First-principles data

formula	space group	functional	remark	electron band mass [mₑ]
PtSnMoS6	P312, trigonal	DFT (LDA)	doubtful: the gap is so narrow that the bands may be inverted	0.69